{"compound": "MgCd2Hg2Se5", "space_group": "Imm2", "system": "on the lattice of MgCd2Hg2S5", "method": "DFT (LDA)", "calculated lowest direct band-gap energy E_dir [eV]": 0.273}
{"compound": "Na2ZnSnSeTe3", "space_group": "Cm", "method": "MACE-MPA-0 (machine-learned potential)", "enthalpy of formation [eV atom⁻¹]": -0.57}